First-principles data

DFT (PBEsol) gives AgKO2 in Cmcm, No. 63 a ΔE relative to Pmmm of -9.39 meV/atom.